Calculated properties

1. α-Al₂O₃(0001) slab with a fluorinated surface holding 15.3 F per nm², ligand transfer F* + HCOOH → HCOO* + HF, which hands HCOO to a top Al atom (originally bonded to 3 O and 3 F), 1.37 nm² surface cell: ωB97M-V//r²SCAN+rVV10 (remark: not checked against measurements; the ligand ends on another atom) net reaction energy including product desorption, relative to the separated reactants 0.61 eV
2. surface dissociation step AlCl₂I* + * → AlClI* + Cl* on Al/Ni-terminated NiAl(110): RPBE//rev-vdW-DF2 (remark: this method puts whole depositions too far uphill; a pose with a barely broken bond is lower) reaction energy with each species adsorbed separately 0.29 eV
3. the reaction CH2CCHCCH* → CH2CCHC* + CH* on Ni/Si-terminated NiSi(111): rev-vdW-DF2 (remark: not checked against measurements) reaction energy with each species adsorbed separately 0.50 eV
4. breakdown of CF₃C(O)CC(CF₃)O already adsorbed on rhodium (111) into CC(CF₃)O* and CF₃CO*: RPBE//rev-vdW-DF2 (remark: not checked against measurements) reaction energy with each species adsorbed separately -0.13 eV